DFT results

crystal; system; functional; remark; ΔBE(Al 2p3/2) vs. the substrate peak [eV]; Al 2p3/2 initial-state shift vs. the substrate line [eV]; core-hole screening contribution to the Al 2p3/2 BE shift relative to the substrate signal [eV]
non-crystalline Al2O3 carrying 7.2 OH per nm² of surface; "surface Al atom (bonded to 4 O, and to N of the adsorbate; 1.7 Å below the adsorbate-free surface's top heavy atom) beside intact adsorbed SiMe2(NMe2)2, areal coverage of 0.90 per square nanometer"; r2SCAN ΔSCF on r2SCAN+rVV10 geometries; "its lab check passed, but had no case like this; one small patch, and a learned potential made the glass; the surface is metastable, as it has a lower form"; 0.77; 0.79; -0.02